We ran DFT (r2SCAN) on LaNi2Ge2 (space group P4/nmm) and found that its dNN(Ni–Ge) is 2.41 Å and its dNN(La–Ni) is 3.20 Å.

When NbNi6Al (space group P4/mmm) is calculated with DFT (r2SCAN), the dNN(Ni–Al) is 2.50 Å, the NN Ni–Ni separation is 2.50 Å and the dNN(Nb–Ni) is 2.54 Å.

When Ni3Cu (space group Pmmn) is calculated with DFT (r2SCAN), the dNN(Ni–Cu) is 2.46 Å and the NN Ni–Ni separation is 2.46 Å.

We ran r2SCAN+rVV10 on Na4Ca2TiAs4 (space group Cc) and found that its dNN(Ti–As) is 2.43 Å, its dNN(Na–As) is 2.84 Å and its dNN(Ca–As) is 2.97 Å.

When C15H15N3O2 (space group P-1) is calculated with r2SCAN+rVV10, the dNN(H–O) is 1.02 Å, the dNN(C–H) is 1.08 Å, the dNN(C–O) is 1.22 Å, the NN N–N separation is 1.28 Å, the dNN(C–N) is 1.35 Å and the NN C–C separation is 1.37 Å.

We ran DFT (r2SCAN) on BaMg5Sn2 (space group Immm) and found that its dNN(Mg–Sn) is 2.87 Å and its dNN(Ba–Sn) is 3.59 Å.

We ran DFT (r2SCAN) on YCu2Sn2 (space group P4/nmm) and found that its dNN(Cu–Sn) is 2.48 Å and its dNN(Y–Sn) is 3.27 Å.

When AcAlNpO6 (space group P312) is calculated with DFT (r2SCAN), the dNN(Al–O) is 1.93 Å, the dNN(Np–O) is 2.06 Å and the dNN(Ac–O) is 2.54 Å.